Q: What does r²SCAN+rVV10 give for the (010) surface of SnZnAg₂Te₃S [Cm] (a half-occupied layer of Ag termination above Te)?
A: The work function is 5.5 eV.

Task: estimate the DFT (r2SCAN) result for the (101) surface of Ca-Pt-Au compound Ca₄Pt₃Au [P4/mmm] (2 Ca termination above 2 Pt).
Answer: work function 2.5 eV

Task: estimate the DFT (r2SCAN) result for the (103) surface of Ba3Sc2Cr2As2O5 [I4/mmm] (ending in Ba over CrO (out of CrO2) and As).
Answer: work function 2.1 eV

Q: What does DFT (r2SCAN) give for the (010) surface of LaIr2Si [Cmcm] (ending in Ir over La)?
A: The work function is 3.8 eV.

Q: What does DFT (r2SCAN) give for the (001) surface of Ce-Pt-Zn compound CePtZn [Pnma] (Ce termination above Pt)?
A: The work function is 2.5 eV.

Task: estimate the DFT (r2SCAN) result for the (011) surface of zirconium gallium carbide Zr₃GaC [Cmcm] (Zr termination above Zr and Zr).
Answer: work function 3.6 eV

Q: What does DFT (r2SCAN) give for the (101) surface of CePd2As2 [I4/mmm] (ending in As over Pd)?
A: The work function is 4.7 eV.

Q: What does DFT (r2SCAN) give for the (100) surface of ErFe4Al8 [I4/mmm] (ending in Al over Al and 4 Fe)?
A: The work function is 4.4 eV.

Task: estimate the DFT (r2SCAN) result for the (100) surface of δ-HgTi₃ (2 Ti termination above TiHg).
Answer: work function 3.8 eV

Task: estimate the DFT (r2SCAN) result for the (011) surface of strontium aluminum silicide Sr₃Al₂Si₂ [Immm] (Sr termination above Si).
Answer: work function 2.4 eV

Task: estimate the r²SCAN+rVV10 result for the (001) surface of BaPd2SnBi [P21/m] (ending in Ba over Sn).
Answer: work function 1.9 eV

Q: What does DFT (r2SCAN) give for the (112̄0) surface of nickel aluminum germanide Ni₄Al₃Ge [R3] (Al termination above NiGe)?
A: The work function is 4.7 eV.

Q: What does DFT (r2SCAN) give for the (010) surface of GaV2O5 [P-1] (ending in 2 O over V2O2)?
A: The work function is 4.5 eV.

Task: estimate the DFT (r2SCAN) result for the (202̄3) surface of Er-Zn-Tl compound ErZnTl [P6₃/mmc] (Zn termination above Er and Tl).
Answer: work function 3.7 eV

Task: estimate the DFT (r2SCAN) result for the (100) surface of aluminum chromium selenide AlCr₅Se₈ [F4̄3m] (a half-occupied layer of Cr termination above 2 Se).
Answer: work function 4.6 eV

Task: estimate the r²SCAN+rVV10 result for the (20-1) surface of AuTe2F [Cm] (ending in Te over Au).
Answer: work function 3.8 eV

Q: What does DFT (r2SCAN) give for the (111) surface of spinel copper thiochromite (Cu termination above 3 S)?
A: The work function is 5.9 eV.

Q: What does DFT (r2SCAN) give for the (101̄0) surface of Mg-Au-Ga compound MgAu₂Ga [P6₃/mmc] (a half-occupied layer of Ga termination above MgAu₂)?
A: The work function is 4.2 eV.

Task: estimate the DFT (r2SCAN) result for the (011) surface of copper rhodium tin sulfide CuRhSnS₄ [Imma] (a half-occupied layer of Sn termination above Cu).
Answer: work function 5.2 eV

Q: What does DFT (r2SCAN) give for the (101̄0) surface of Lu-Ag-Sn compound LuAgSn [P6̄2m] (Ag termination above LuAgSn)?
A: The work function is 4.4 eV.

Task: estimate the DFT (r2SCAN) result for the (011) surface of yttrium palladium silicide Y₅Pd₄Si₆ [Immm] (YSi termination above Y).
Answer: work function 2.6 eV

Task: estimate the DFT (r2SCAN) result for the (101̄1) surface of strontium zinc silicide SrZnSi [P6₃/mmc] (a half-occupied layer of Sr termination above Zn).
Answer: work function 3.0 eV

Task: estimate the DFT (r2SCAN) result for the (001) surface of BaPdPtSn2 [P4/nmm] (ending in Sn over 2 Pd).
Answer: work function 4.5 eV

Q: What does r²SCAN+rVV10 give for the (110) surface of InAs2Se6 [C2/c] (ending in Se over As)?
A: The work function is 5.2 eV.